First-principles data

clean (110) surface of tungsten, surface W atom (bonded to 10 W, and to S of the adsorbate; level with the adsorbate-free surface's top heavy atom; one of 3 alike) beside reacted SOCl2 (split into S (on W), O (on W) and 2 × Cl (on W)), surface coverage 0.88 nm⁻² by r2SCAN on r2SCAN+rVV10 geometries (remark: other products may be lower) -> ground-state Bader charge of W 0.14 e, q$_{Bader}$(W) with the core hole (hole charge included) -0.44 e, initial-state W 4f7/2 CLS range over like atoms (max − min) 0.16 eV